## half-Heusler TiPtGe (space group F-43m), +3% biaxial strain in the (110) plane, other dimensions held
DFT (PBEsol) results
energy relative to the unstrained cell: 32.92 meV/atom
mean in-plane stress, positive in tension: 9.944 GPa

## BaSrSn2Se6 (space group Amm2, orthorhombic)
MACE-MPA-0 (machine-learned potential) results
remark: without LO-TO splitting
highest zone-center phonon frequency: 155 cm⁻¹

## NaLa2TaS3O3 (space group Pc)
AM05 results
remark: doubtful: it includes the strain energy of another functional's geometry
energy of mixing from NaLa2TaO6 and NaLa2TaS6 in the P21/c structure: 32.65 meV/atom

## CdSnSe2 (space group P4/mmm, tetragonal)
SCAN results
remark: doubtful: it includes the strain energy of another functional's geometry
formation energy: -0.45 eV per atom